Relaxed structures from a DFT study of these cases:
- (cyclopentadienyl)tris(dimethylamido)hafnium adsorbed on a full inhibitor layer of butyl(dimethylamino)dimethylsilane (bound by SiMe2(nBu)(NMe2) → SiC8H20N* + ½ H2; 1.9 per nm²) on bare Ru(0001)
- the reaction HfCp(NMe2)3 → C11H22HfN3* + H* (by C-H scission; HfCp(NMe2)3 = (cyclopentadienyl)tris(dimethylamido)hafnium) at a full inhibitor layer of butyl(dimethylamino)dimethylsilane (bound by SiMe2(nBu)(NMe2) → SiC8H20N* + ½ H2; 1.9 per nm²) on bare Ru(0001)
- the reaction HfCp(NMe2)3 → Hf(C5H5)(NMe2)2* + NMe2* (HfCp(NMe2)3 = (cyclopentadienyl)tris(dimethylamido)hafnium) at a full inhibitor layer of butyl(dimethylamino)dimethylsilane (bound by SiMe2(nBu)(NMe2) → SiC8H20N* + ½ H2; 1.9 per nm²) on bare Ru(0001)
- the reaction [C8H20NSi]* + HfCp(NMe2)3 → NMe2* + [C8H20NSi]Hf(C5H5)(NMe2)2* (HfCp(NMe2)3 = (cyclopentadienyl)tris(dimethylamido)hafnium) at a full inhibitor layer of butyl(dimethylamino)dimethylsilane (bound by SiMe2(nBu)(NMe2) → SiC8H20N* + ½ H2; 1.9 per nm²) on bare Ru(0001)
- (cyclopentadienyl)tris(dimethylamido)hafnium adsorbed on a full inhibitor layer of butyl(dimethylamino)dimethylsilane (bound by SiMe2(nBu)(NMe2) → SiC8H20N* + ½ H2; 1.9 per nm²), less one molecule per cell, on bare Ru(0001)
- the reaction HfCp(NMe2)3 → C11H22HfN3* + H* (by C-H scission; HfCp(NMe2)3 = (cyclopentadienyl)tris(dimethylamido)hafnium) at a full inhibitor layer of butyl(dimethylamino)dimethylsilane (bound by SiMe2(nBu)(NMe2) → SiC8H20N* + ½ H2; 1.9 per nm²), less one molecule per cell, on bare Ru(0001)

They can include metastable forms and reference structures, such as a clean host or a free molecule. Learned potentials proposed many of the starting structures, and made any amorphous part.

A slab (C16H40N2Ru100Si2), relaxed in r2SCAN+rVV10 with the first 50 atoms held:
160
Lattice="13.485 0 0 -6.7425 11.6784 0 0 0 27.5" pbc="T T F"
Ru 0 1.557 6
Ru 2.697 1.557 6
Ru 5.394 1.557 6
Ru 8.091 1.557 6
Ru 10.788 1.557 6
Ru -1.349 3.893 6
Ru 1.348 3.893 6
Ru 4.045 3.893 6
Ru 6.742 3.893 6
Ru 9.439 3.893 6
Ru -2.697 6.229 6
Ru 0 6.229 6
Ru 2.697 6.229 6
Ru 5.394 6.229 6
Ru 8.091 6.229 6
Ru -4.046 8.564 6
Ru -1.349 8.564 6
Ru 1.348 8.564 6
Ru 4.045 8.564 6
Ru 6.742 8.564 6
Ru -5.394 10.9 6
Ru -2.697 10.9 6
Ru 0 10.9 6
Ru 2.697 10.9 6
Ru 5.394 10.9 6
Ru 1.348 0.779 8.126
Ru 4.045 0.779 8.126
Ru 6.742 0.779 8.126
Ru 9.439 0.779 8.126
Ru 12.136 0.779 8.126
Ru 0 3.114 8.126
Ru 2.697 3.114 8.126
Ru 5.394 3.114 8.126
Ru 8.091 3.114 8.126
Ru 10.788 3.114 8.126
Ru -1.349 5.45 8.126
Ru 1.348 5.45 8.126
Ru 4.045 5.45 8.126
Ru 6.742 5.45 8.126
Ru 9.439 5.45 8.126
Ru -2.697 7.786 8.126
Ru 0 7.786 8.126
Ru 2.697 7.786 8.126
Ru 5.394 7.786 8.126
Ru 8.091 7.786 8.126
Ru -4.046 10.121 8.126
Ru -1.349 10.121 8.126
Ru 1.348 10.121 8.126
Ru 4.045 10.121 8.126
Ru 6.742 10.121 8.126
Ru 2.693 1.556 10.244
Ru 5.39 1.558 10.249
Ru 1.35 3.892 10.247
Ru 6.741 3.892 10.245
Ru 2.695 6.228 10.241
Ru -4.054 8.559 10.249
Ru -5.405 10.914 10.235
Ru 0.002 10.9 10.229
Ru -0.007 1.559 10.254
Ru 8.087 1.56 10.258
Ru 10.784 1.554 10.255
Ru -1.35 3.894 10.256
Ru 4.048 3.892 10.252
Ru 9.433 3.895 10.262
Ru -2.7 6.227 10.253
Ru -0.001 6.237 10.253
Ru 5.392 6.228 10.251
Ru 8.091 6.231 10.251
Ru -1.33 8.563 10.259
Ru 1.339 8.563 10.261
Ru 4.045 8.563 10.258
Ru 6.736 8.557 10.253
Ru -2.681 10.904 10.252
Ru 2.697 10.9 10.251
Ru 5.387 10.905 10.263
Ru 1.333 0.752 12.347
Ru 4.054 0.811 12.292
Ru 6.729 0.779 12.311
Ru 9.399 0.78 12.287
Ru 0.017 3.142 12.288
Ru 2.708 3.106 12.295
Ru 5.384 3.12 12.304
Ru 8.082 3.119 12.3
Ru 10.761 3.138 12.297
Ru -1.36 5.418 12.294
Ru 1.373 5.414 12.281
Ru 4.045 5.441 12.301
Ru 9.426 5.446 12.308
Ru 6.742 5.453 12.308
Ru 8.07 7.744 12.298
Ru -2.71 7.798 12.314
Ru 2.727 7.783 12.293
Ru 5.393 7.77 12.304
Ru -4.06 10.148 12.276
Ru -1.39 10.087 12.339
Ru 1.36 10.142 12.294
Ru 4.021 10.093 12.295
Ru 6.748 10.111 12.319
Ru 12.09 0.814 12.39
Ru 0.049 7.744 12.407
C -2.231 9.26 14.144
C -5.696 11.178 14.099
H -2.658 8.196 14.237
H 7.033 10.309 14.216
H 6.341 0.486 14.428
H -3.012 9.864 14.626
H -4.786 10.76 14.56
N 12.014 0.865 14.713
H -0.079 5.509 14.739
N 0.107 7.611 14.707
H 1.246 10.408 14.682
H 0.812 3.091 14.755
H 3.41 11.552 14.786
H 10.382 2.199 14.869
H -1.515 2.986 14.87
H -1.624 6.371 14.866
H 1.957 6.61 14.907
H 2.087 8.375 14.857
H 4.81 10.47 14.884
C 11.415 2.117 15.229
C -0.576 6.383 15.178
C 1.488 7.544 15.235
C 4.417 11.439 15.205
Si 0.246 0.69 15.285
H 4.835 2.319 15.331
Si -0.769 9.092 15.285
C 6.692 0.248 15.459
H 2.125 2.246 15.533
C 1.037 2.361 15.541
C 0.474 10.493 15.472
H 7.512 0.948 15.653
H -2.086 11.624 16.093
C 5.138 2.028 16.342
H 11.4 2.123 16.329
H -0.525 6.298 16.271
H 1.49 7.564 16.335
H 4.342 11.455 16.301
C 5.523 0.555 16.385
H 1.005 10.304 16.417
H 0.742 2.782 16.508
H 5.981 2.663 16.624
H 4.309 2.247 17.02
H -2.196 7.977 17.029
C -1.4 8.724 17.02
H 6.502 10.579 16.953
H -4.512 10.789 17.033
C -6.53 11.576 16.999
H 5.776 0.258 17.411
H -1.806 9.646 17.443
H 2.111 0.761 17.609
C -5.137 11.466 17.63
H 13.054 0.497 17.657
H -0.606 8.387 17.692
H -5.672 9.994 19.103
C -5.172 10.968 19.072
H -3.174 10.13 19.163
H 3.477 0.143 19.655
C -3.787 10.862 19.695
H -5.793 11.649 19.663
H -3.838 10.552 20.74

A slab (C27H63HfN5Ru100Si2), relaxed in r2SCAN+rVV10 with the first 50 atoms held:
198
Lattice="13.485 0 0 -6.7425 11.6784 0 0 0 27.5" pbc="T T F"
Ru 0 1.557 6
Ru 2.697 1.557 6
Ru 5.394 1.557 6
Ru 8.091 1.557 6
Ru 10.788 1.557 6
Ru -1.349 3.893 6
Ru 1.348 3.893 6
Ru 4.045 3.893 6
Ru 6.742 3.893 6
Ru 9.439 3.893 6
Ru -2.697 6.229 6
Ru 0 6.229 6
Ru 2.697 6.229 6
Ru 5.394 6.229 6
Ru 8.091 6.229 6
Ru -4.046 8.564 6
Ru -1.349 8.564 6
Ru 1.348 8.564 6
Ru 4.045 8.564 6
Ru 6.742 8.564 6
Ru -5.394 10.9 6
Ru -2.697 10.9 6
Ru 0 10.9 6
Ru 2.697 10.9 6
Ru 5.394 10.9 6
Ru 1.348 0.779 8.126
Ru 4.045 0.779 8.126
Ru 6.742 0.779 8.126
Ru 9.439 0.779 8.126
Ru 12.136 0.779 8.126
Ru 0 3.114 8.126
Ru 2.697 3.114 8.126
Ru 5.394 3.114 8.126
Ru 8.091 3.114 8.126
Ru 10.788 3.114 8.126
Ru -1.349 5.45 8.126
Ru 1.348 5.45 8.126
Ru 4.045 5.45 8.126
Ru 6.742 5.45 8.126
Ru 9.439 5.45 8.126
Ru -2.697 7.786 8.126
Ru 0 7.786 8.126
Ru 2.697 7.786 8.126
Ru 5.394 7.786 8.126
Ru 8.091 7.786 8.126
Ru -4.046 10.121 8.126
Ru -1.349 10.121 8.126
Ru 1.348 10.121 8.126
Ru 4.045 10.121 8.126
Ru 6.742 10.121 8.126
Ru 5.398 1.556 10.248
Ru 1.347 3.891 10.239
Ru 4.051 3.894 10.248
Ru 6.743 3.904 10.243
Ru 2.692 6.227 10.243
Ru 5.387 6.242 10.23
Ru -4.053 8.558 10.233
Ru 4.038 8.569 10.246
Ru 0 10.9 10.23
Ru 5.392 10.906 10.25
Ru -0.002 1.553 10.257
Ru 2.704 1.556 10.252
Ru 8.097 1.552 10.265
Ru 10.792 1.554 10.254
Ru -1.348 3.891 10.251
Ru 9.436 3.889 10.27
Ru -2.693 6.222 10.259
Ru 0.005 6.233 10.257
Ru 8.083 6.229 10.268
Ru -1.331 8.565 10.259
Ru 1.339 8.562 10.26
Ru 6.737 8.568 10.254
Ru -5.404 10.908 10.264
Ru -2.678 10.899 10.251
Ru 2.697 10.898 10.256
Ru 6.732 0.747 12.298
Ru 1.375 0.803 12.32
Ru 4.077 0.809 12.29
Ru 9.419 0.755 12.29
Ru 0.014 3.148 12.276
Ru 2.714 3.127 12.283
Ru 5.352 3.091 12.279
Ru 8.083 3.082 12.341
Ru 10.809 3.111 12.285
Ru -1.329 5.415 12.287
Ru 1.375 5.407 12.282
Ru 4.039 5.446 12.313
Ru 9.472 5.427 12.346
Ru -2.709 7.805 12.293
Ru 2.717 7.791 12.291
Ru 5.371 7.782 12.301
Ru 8.076 7.807 12.295
Ru -4.033 10.138 12.277
Ru 1.362 10.135 12.294
Ru 4.018 10.086 12.286
Ru 6.745 10.114 12.341
Ru 12.117 0.784 12.384
Ru 6.766 5.421 12.413
Ru 0.042 7.747 12.4
Ru -1.382 10.093 12.356
H 6.705 7.003 13.372
H 1.84 1.514 14.143
C 7.786 4.703 14.059
C -2.338 9.259 14.111
H -2.766 8.185 14.18
H 4.105 5.61 14.483
C 6.905 9.986 14.47
H 6.887 2.702 14.64
H 9.163 6.41 14.642
H -3.155 9.855 14.566
H 6.186 0.436 14.697
H 9.96 0.64 14.72
N 12.072 0.826 14.669
H 11.204 2.746 14.718
C 7.732 3.381 14.681
C 8.942 5.349 14.693
H -0.125 5.463 14.661
H -1.701 6.279 14.742
N -0.004 7.569 14.707
H 7.886 9.559 14.723
H -0.513 2.738 14.828
H 6.149 9.284 14.837
H 1.859 6.607 14.921
H 1.951 8.372 14.946
H 1.09 10.391 14.886
H 4.099 10.787 14.883
H 4.839 4.057 14.963
C 1.562 0.999 15.099
C 12.063 2.217 15.146
C -0.667 6.308 15.105
C 10.848 0.167 15.167
C 1.361 7.516 15.276
Si -0.923 9.015 15.313
Si -6.701 11.615 15.282
H 2.435 0.405 15.379
C 4.401 4.972 15.364
H 4.37 1.942 15.502
C 8.797 3.263 15.632
C 9.534 4.446 15.632
C 6.457 0.126 15.725
H 7.546 7.649 15.728
C 0.301 10.398 15.655
H 1.508 1.848 15.79
H 4.474 7.586 15.831
H 3.453 4.707 15.861
H 7.227 0.831 16.061
H 11.98 2.263 16.244
H 8.989 2.393 16.242
N 5.302 5.681 16.221
H -0.667 6.184 16.196
H 10.772 0.251 16.261
H 10.394 4.663 16.253
H -2.304 11.274 16.269
H 1.329 7.49 16.375
C 4.681 1.712 16.526
C 5.22 0.293 16.598
Hf 7.23 5.078 16.566
H -4.499 8.268 16.555
H 0.791 10.143 16.606
C 4.7 6.918 16.68
C 7.975 7.859 16.716
H 5.454 2.429 16.815
H -2.339 7.678 16.908
C -1.625 8.501 16.989
H 7.359 8.66 17.147
H 3.82 1.862 17.181
H 3.75 6.723 17.202
C 6.575 11.458 17.164
H 5.362 7.44 17.371
H -4.945 10.55 17.38
H 5.939 10.587 17.372
N 7.966 6.676 17.543
H -2.147 9.342 17.451
H 5.453 0.02 17.635
H 12.788 0.642 17.59
H -0.835 8.193 17.681
H 1.737 0.554 17.838
C -5.57 11.295 17.891
N 7.059 3.875 18.205
H 9.079 3.278 18.34
H 5.031 4.325 18.529
H 7.909 2.03 18.819
C 8.12 3.112 18.832
C 8.466 6.912 18.875
H -3.978 7.27 18.864
C 5.854 3.798 19.014
H 5.544 2.754 19.174
H 7.871 7.679 19.393
H 7.196 9.963 19.414
C -5.706 10.889 19.354
H 8.422 5.994 19.461
H -3.778 9.916 19.521
H 8.24 3.401 19.887
H -6.289 11.649 19.885
H 6.016 4.243 20.007
C -4.356 10.694 20.028
H -3.767 11.614 19.996
H -4.46 10.401 21.074

A slab (C27H63HfN5Ru100Si2), relaxed in r2SCAN+rVV10 with the first 50 atoms held:
198
Lattice="13.485 0 0 -6.7425 11.6784 0 0 0 27.5" pbc="T T F"
Ru 0 1.557 6
Ru 2.697 1.557 6
Ru 5.394 1.557 6
Ru 8.091 1.557 6
Ru 10.788 1.557 6
Ru -1.349 3.893 6
Ru 1.348 3.893 6
Ru 4.045 3.893 6
Ru 6.742 3.893 6
Ru 9.439 3.893 6
Ru -2.697 6.229 6
Ru 0 6.229 6
Ru 2.697 6.229 6
Ru 5.394 6.229 6
Ru 8.091 6.229 6
Ru -4.046 8.564 6
Ru -1.349 8.564 6
Ru 1.348 8.564 6
Ru 4.045 8.564 6
Ru 6.742 8.564 6
Ru -5.394 10.9 6
Ru -2.697 10.9 6
Ru 0 10.9 6
Ru 2.697 10.9 6
Ru 5.394 10.9 6
Ru 1.348 0.779 8.126
Ru 4.045 0.779 8.126
Ru 6.742 0.779 8.126
Ru 9.439 0.779 8.126
Ru 12.136 0.779 8.126
Ru 0 3.114 8.126
Ru 2.697 3.114 8.126
Ru 5.394 3.114 8.126
Ru 8.091 3.114 8.126
Ru 10.788 3.114 8.126
Ru -1.349 5.45 8.126
Ru 1.348 5.45 8.126
Ru 4.045 5.45 8.126
Ru 6.742 5.45 8.126
Ru 9.439 5.45 8.126
Ru -2.697 7.786 8.126
Ru 0 7.786 8.126
Ru 2.697 7.786 8.126
Ru 5.394 7.786 8.126
Ru 8.091 7.786 8.126
Ru -4.046 10.121 8.126
Ru -1.349 10.121 8.126
Ru 1.348 10.121 8.126
Ru 4.045 10.121 8.126
Ru 6.742 10.121 8.126
Ru 2.695 1.555 10.239
Ru 1.351 3.894 10.24
Ru 4.052 3.889 10.245
Ru 2.692 6.225 10.243
Ru 5.382 6.237 10.224
Ru -4.052 8.556 10.247
Ru 6.74 8.555 10.243
Ru -5.402 10.917 10.232
Ru -2.68 10.903 10.247
Ru 0.004 10.902 10.231
Ru -0.004 1.556 10.25
Ru 5.4 1.557 10.25
Ru 8.093 1.556 10.264
Ru 10.787 1.552 10.258
Ru -1.35 3.891 10.258
Ru 6.741 3.905 10.25
Ru 9.436 3.888 10.272
Ru -2.691 6.227 10.264
Ru 0.004 6.231 10.255
Ru 8.082 6.228 10.253
Ru -1.329 8.566 10.261
Ru 1.335 8.564 10.256
Ru 4.046 8.565 10.263
Ru 2.701 10.901 10.254
Ru 5.39 10.902 10.259
Ru 1.345 0.757 12.338
Ru 4.071 0.813 12.291
Ru 6.723 0.757 12.305
Ru 9.415 0.758 12.286
Ru 0.015 3.132 12.286
Ru 2.707 3.103 12.285
Ru 5.35 3.098 12.288
Ru 8.078 3.093 12.346
Ru 10.811 3.108 12.291
Ru -1.33 5.411 12.291
Ru 1.375 5.406 12.281
Ru 4.049 5.423 12.311
Ru 9.46 5.436 12.337
Ru -2.696 7.816 12.302
Ru 2.709 7.793 12.304
Ru 5.407 7.778 12.316
Ru 8.067 7.796 12.286
Ru -4.064 10.146 12.268
Ru -1.385 10.102 12.343
Ru 1.365 10.136 12.291
Ru 4.022 10.106 12.297
Ru 6.765 10.112 12.311
Ru 12.099 0.784 12.391
Ru 6.765 5.455 12.371
Ru 0.037 7.73 12.399
H 4.063 7.008 13.363
C 7.798 4.828 14.04
C -5.621 11.22 14.111
H -2.692 8.284 14.228
C -2.197 9.318 14.167
H 7.115 10.356 14.223
H 0.546 3.205 14.631
H -0.372 5.436 14.64
H 9.241 6.492 14.59
H -2.947 9.962 14.646
H 1.272 10.195 14.609
H -4.705 10.811 14.561
H 6.376 0.384 14.657
N 12.058 0.728 14.716
H 6.812 2.882 14.668
C 7.676 3.536 14.722
C 8.979 5.442 14.66
N 0.002 7.513 14.714
H 10.285 1.835 14.835
H -1.831 6.431 14.822
H 3.597 11.183 14.779
H 11.749 2.823 14.856
H 3.741 4.837 14.896
H 1.754 6.358 14.936
H 2.029 8.104 14.914
H 5.119 10.288 14.915
H 7.453 7.841 15.018
C -0.787 6.333 15.125
C 11.309 1.89 15.216
C 4.605 11.206 15.213
Si 0.299 0.758 15.255
H 2.01 2.529 15.295
C 1.355 7.322 15.269
Si -0.766 9.037 15.315
C 0.921 2.516 15.399
H 7.879 0.712 15.503
C 0.596 10.318 15.48
C 6.959 0.117 15.56
H 4.034 7.268 15.59
C 8.693 3.431 15.722
H 4.765 3.632 15.673
C 9.496 4.567 15.668
C 4.247 4.581 15.847
H -4.714 8.68 15.872
C 7.77 8.232 15.997
H -0.737 6.185 16.213
H 7.074 9.051 16.233
H 11.274 1.903 16.318
H 10.342 4.784 16.307
N 5.155 5.615 16.279
H 1.21 10.038 16.346
H 4.513 11.23 16.308
H 8.797 2.612 16.42
H 0.661 2.928 16.382
H 1.334 7.326 16.37
Hf 7.156 5.356 16.456
C 4.456 6.861 16.519
H 3.457 4.401 16.596
H 5.981 1.622 16.73
H 5.172 0.073 16.779
C 6.163 0.543 16.791
H 5.132 7.606 16.942
C 0.388 0.158 17.048
N 7.744 7.212 17.02
H -2.251 7.937 17.007
C -1.448 8.678 17.035
H -4.359 11.002 17.066
H 3.625 6.711 17.228
H 6.675 10.853 17.192
H 2.352 1.06 17.301
H -1.872 9.596 17.451
C 1.831 0.131 17.567
H -0.198 0.858 17.662
H -0.685 8.328 17.737
C 6.874 0.231 18.103
H 7.885 0.65 18.102
N 7.173 4.4 18.259
C 8.059 7.751 18.322
H -4.444 8.25 18.33
H 0.222 10.834 18.269
H 9.271 4.208 18.381
H 5.095 4.421 18.562
H 7.317 8.505 18.629
C 8.371 3.964 18.949
H 6.341 0.649 18.958
H 8.366 2.878 19.133
C 6.004 4.097 19.066
H 8.066 6.96 19.072
H -2.793 10.82 19.129
C -4.81 11.62 19.077
H 3.865 0.893 19.307
H 5.927 3.017 19.268
H -5.296 10.679 19.356
H 1.364 0.738 19.57
C -3.372 11.633 19.575
H 8.461 4.453 19.93
H 6.055 4.6 20.043
H -3.315 11.522 20.659

A slab (C16H40N2Ru100Si2), relaxed in r2SCAN+rVV10 with the first 50 atoms held:
160
Lattice="13.485 0 0 -6.7425 11.6784 0 0 0 27.5" pbc="T T F"
Ru 0 1.557 6
Ru 2.697 1.557 6
Ru 5.394 1.557 6
Ru 8.091 1.557 6
Ru 10.788 1.557 6
Ru -1.349 3.893 6
Ru 1.348 3.893 6
Ru 4.045 3.893 6
Ru 6.742 3.893 6
Ru 9.439 3.893 6
Ru -2.697 6.229 6
Ru 0 6.229 6
Ru 2.697 6.229 6
Ru 5.394 6.229 6
Ru 8.091 6.229 6
Ru -4.046 8.564 6
Ru -1.349 8.564 6
Ru 1.348 8.564 6
Ru 4.045 8.564 6
Ru 6.742 8.564 6
Ru -5.394 10.9 6
Ru -2.697 10.9 6
Ru 0 10.9 6
Ru 2.697 10.9 6
Ru 5.394 10.9 6
Ru 1.348 0.779 8.126
Ru 4.045 0.779 8.126
Ru 6.742 0.779 8.126
Ru 9.439 0.779 8.126
Ru 12.136 0.779 8.126
Ru 0 3.114 8.126
Ru 2.697 3.114 8.126
Ru 5.394 3.114 8.126
Ru 8.091 3.114 8.126
Ru 10.788 3.114 8.126
Ru -1.349 5.45 8.126
Ru 1.348 5.45 8.126
Ru 4.045 5.45 8.126
Ru 6.742 5.45 8.126
Ru 9.439 5.45 8.126
Ru -2.697 7.786 8.126
Ru 0 7.786 8.126
Ru 2.697 7.786 8.126
Ru 5.394 7.786 8.126
Ru 8.091 7.786 8.126
Ru -4.046 10.121 8.126
Ru -1.349 10.121 8.126
Ru 1.348 10.121 8.126
Ru 4.045 10.121 8.126
Ru 6.742 10.121 8.126
Ru 2.693 1.555 10.246
Ru 5.39 1.559 10.249
Ru 1.35 3.892 10.247
Ru 6.741 3.892 10.245
Ru 2.695 6.228 10.241
Ru -4.054 8.559 10.249
Ru -5.405 10.915 10.236
Ru 0.002 10.899 10.228
Ru -0.007 1.559 10.254
Ru 8.088 1.56 10.259
Ru 10.784 1.554 10.255
Ru -1.35 3.894 10.256
Ru 4.048 3.892 10.253
Ru 9.433 3.895 10.261
Ru -2.7 6.226 10.253
Ru -0.001 6.237 10.253
Ru 5.392 6.228 10.251
Ru 8.09 6.231 10.251
Ru -1.331 8.563 10.259
Ru 1.339 8.562 10.261
Ru 4.045 8.563 10.258
Ru 6.736 8.557 10.253
Ru -2.682 10.905 10.251
Ru 2.697 10.9 10.25
Ru 5.387 10.905 10.263
Ru 1.331 0.753 12.347
Ru 4.053 0.813 12.292
Ru 6.73 0.778 12.311
Ru 9.402 0.781 12.286
Ru 0.016 3.143 12.288
Ru 2.708 3.107 12.296
Ru 5.383 3.12 12.303
Ru 8.084 3.122 12.3
Ru 10.761 3.139 12.296
Ru -1.361 5.418 12.293
Ru 1.372 5.415 12.282
Ru 4.045 5.441 12.301
Ru 9.426 5.446 12.307
Ru 6.742 5.452 12.308
Ru 8.07 7.743 12.298
Ru -2.71 7.798 12.317
Ru 2.727 7.782 12.294
Ru 5.393 7.771 12.304
Ru -4.061 10.147 12.276
Ru -1.389 10.084 12.335
Ru 1.362 10.139 12.292
Ru 4.022 10.093 12.295
Ru 6.748 10.111 12.319
Ru 12.091 0.815 12.391
Ru 0.049 7.742 12.407
C -2.235 9.258 14.139
C -5.698 11.18 14.101
H -2.663 8.194 14.235
H 7.035 10.307 14.217
H 6.245 0.392 14.336
H -3.018 9.864 14.617
H -4.787 10.765 14.562
N 12.011 0.871 14.714
H -0.069 5.511 14.749
N 0.105 7.613 14.712
H 1.237 10.391 14.659
H 0.821 3.082 14.774
H 3.401 11.571 14.78
H 10.391 2.219 14.869
H -1.501 2.992 14.873
H -1.62 6.362 14.868
H 1.958 6.62 14.922
H 2.084 8.383 14.863
H 4.793 10.48 14.878
C 11.423 2.128 15.23
C -0.573 6.383 15.185
C 1.485 7.553 15.244
C 4.405 11.451 15.202
Si 0.241 0.684 15.291
Si -0.775 9.093 15.283
C 6.674 0.253 15.357
H 7.501 0.967 15.441
C 0.464 10.502 15.445
H 2.124 2.23 15.562
C 1.036 2.35 15.561
H 5.204 1.637 16.037
H -2.038 11.647 16.191
C 5.562 0.642 16.323
H 11.406 2.132 16.33
H -0.526 6.303 16.278
H 1.485 7.581 16.344
H 4.328 11.463 16.297
H 1 10.351 16.392
H 0.733 2.769 16.526
H 6.501 10.542 16.913
H -2.184 7.954 17.02
C -1.423 8.737 17.014
C -6.558 11.549 16.995
H -4.497 10.875 17.054
H -1.886 9.646 17.404
H 12.987 0.437 17.644
H -0.632 8.453 17.715
C -5.189 11.458 17.677
C 6.003 0.657 17.781
H 1.998 0.778 17.766
H 6.833 1.353 17.922
H -0.407 11.351 18.118
H 5.19 0.97 18.438
H 7.813 9.812 18.969
C -5.262 10.823 19.063
H -3.189 10.195 19.198
H -5.98 11.387 19.669
C -3.916 10.774 19.772
H 3.236 0.1 19.902
H -3.998 10.317 20.759
